Relaxed structures from a DFT study of Al on Si's site next to Ti on Si's site in Si3N4 (P63/m)

They can include metastable forms, forms that only their symmetry keeps from distorting, and reference structures, such as a clean host or a free molecule. Many lattices were held, and may come from another functional. Learned potentials proposed many of the starting structures, and made any amorphous part.

A supercell with the defect (1 Al, 96 N, 70 Si and 1 Ti atoms, charge -1), relaxed in r2SCAN:
168
Lattice="0 -13.173 0 11.4082 -6.5865 0 -3.8027 6.5865 11.6245" pbc="T T T"
N 8.63 -15.359 0.722
Si 5.409 -14.708 0.726
Si 10.012 -14.315 0.717
N 5.23 -12.972 0.724
N 9.001 -11.189 0.72
Si 7.416 -10.497 0.723
N -0.017 -8.759 0.723
N 7.618 -8.78 0.729
N 4.824 -8.713 0.739
Si 1.585 -8.11 0.732
Si 9.216 -8.109 0.728
Si 6.247 -7.733 0.737
N 1.414 -6.385 0.724
N 9.034 -6.38 0.732
N 5.185 -4.671 0.73
Si 3.617 -3.913 0.73
N 3.887 -2.251 0.732
N 0.965 -2.212 0.73
Al 2.443 -1.137 0.748
Si -0.243 -10.471 0.772
N 1.316 -11.139 0.905
N 10.344 -17.556 2.217
Si 7.822 -15.854 2.18
N 6.257 -15.132 2.187
N 9.983 -13.376 2.168
Si 5.173 -12.015 2.172
Si 9.826 -11.65 2.168
N 3.807 -10.953 2.197
N 6.585 -10.993 2.164
Si 4.016 -9.244 2.183
N 10.025 -8.566 2.193
N 2.43 -8.542 2.183
N 6.225 -6.794 2.195
Si 1.39 -5.433 2.18
Si 8.976 -5.435 2.192
Si 6.012 -5.076 2.185
N 0.005 -4.404 2.198
N 2.795 -4.424 2.181
N 7.599 -4.395 2.182
Si 0.213 -2.678 2.173
N 2.414 -13.317 2.29
Si 2.207 -11.638 2.272
N 8.63 -15.355 3.631
Si 5.394 -14.69 3.625
Si 10.023 -14.327 3.615
N 5.223 -12.963 3.629
N 8.975 -11.202 3.608
Si 7.39 -10.502 3.618
N -0.003 -8.774 3.626
N 7.605 -8.787 3.642
N 4.82 -8.749 3.639
Si 1.591 -8.105 3.635
Si 9.197 -8.112 3.638
Si 6.23 -7.743 3.642
N 1.41 -6.383 3.635
N 9.012 -6.386 3.643
N 5.173 -4.618 3.633
Si 3.588 -3.902 3.629
N 1.021 -2.18 3.641
N 1.367 -11.162 3.713
Si -0.22 -10.489 3.658
N 3.802 -2.19 3.653
Si 2.418 -1.133 3.656
Si -1.594 -5.068 5.05
Si 5.179 -12.019 5.078
Si 2.204 -11.654 5.13
N 3.799 -10.977 5.102
N 6.576 -10.992 5.068
Si 4.011 -9.261 5.086
N 2.43 -8.551 5.087
N -1.411 -6.792 5.06
N 6.198 -6.789 5.09
Si 1.38 -5.431 5.084
Si 8.982 -5.433 5.094
Si 6.01 -5.065 5.082
N -0.003 -4.393 5.085
N 2.783 -4.412 5.085
N 7.601 -4.393 5.081
Si 0.215 -2.675 5.086
Si 7.814 -2.677 5.078
N -1.373 -1.972 5.091
N 6.232 -1.969 5.081
N 2.388 -0.203 5.129
N -1.031 2.179 5.107
N 8.625 -15.354 6.526
N 5.211 -12.971 6.532
N 8.967 -11.205 6.479
Si 7.386 -10.497 6.518
N 0 -8.782 6.523
N 4.82 -8.758 6.536
N 7.604 -8.78 6.539
Si 1.592 -8.105 6.538
Si 9.198 -8.108 6.541
Si -1.383 -7.743 6.509
Si 6.223 -7.74 6.539
N 1.411 -6.38 6.538
N 9.013 -6.384 6.544
N 5.176 -4.612 6.533
Si 3.589 -3.911 6.536
N 1.019 -2.179 6.547
N 3.803 -2.197 6.547
Si 5.395 -1.522 6.533
N 1.367 -11.2 6.574
Si -0.215 -10.497 6.554
Si 2.421 -1.158 6.558
N -1.414 -6.793 7.943
Si -1.603 -5.067 7.924
Si 5.168 -12.019 7.981
N 3.791 -10.978 7.998
N 6.537 -10.967 7.958
Si 4.013 -9.264 7.987
N 2.434 -8.555 7.986
N 6.187 -6.784 7.985
Si 1.381 -5.43 7.992
Si 6.021 -5.06 7.979
N -0.004 -4.392 7.983
N 2.785 -4.408 7.991
N 7.613 -4.395 7.975
Si 0.208 -2.674 7.996
Si 7.821 -2.676 7.985
N -1.374 -1.965 7.992
N 6.235 -1.971 7.982
N 2.407 -0.202 8.004
Si -2.416 1.151 7.998
Si 2.205 1.519 8.014
N -1.017 2.171 8.005
N -2.493 -4.533 9.265
Si 7.351 -10.462 9.402
N 0.012 -8.786 9.41
N 4.829 -8.769 9.437
N 7.587 -8.754 9.443
Si 1.599 -8.106 9.443
Si -1.38 -7.746 9.405
Si 6.209 -7.723 9.44
N 1.437 -6.381 9.439
N 5.194 -4.605 9.428
Si 3.61 -3.912 9.436
N 3.811 -2.196 9.437
N 1.019 -2.14 9.439
Si -2.217 -1.527 9.444
Si 5.403 -1.519 9.439
Si 2.438 -1.151 9.449
N -2.385 0.199 9.449
N 5.226 0.209 9.439
N -2.783 4.399 9.43
N 1.378 1.964 9.466
Si -0.206 2.676 9.458
N -1.39 -6.793 10.796
Si 5.205 -12.02 10.899
N 3.82 -10.982 10.898
N 6.613 -10.996 10.898
Si 4.021 -9.265 10.891
N 2.454 -8.547 10.887
N 6.17 -6.781 10.891
Si 1.434 -5.437 10.898
Si 6.021 -5.056 10.886
Ti -1.637 -4.986 10.889
N 2.848 -4.433 10.892
N 7.61 -4.401 10.875
N 0.138 -4.335 10.902
Si 7.824 -2.675 10.907
Si 0.244 -2.64 10.904
N -1.386 -2.012 10.9
N 6.228 -1.975 10.887
N 2.428 -0.21 10.901
Si -2.414 1.157 10.899
Si 2.227 1.51 10.909
N -1.009 2.165 10.903
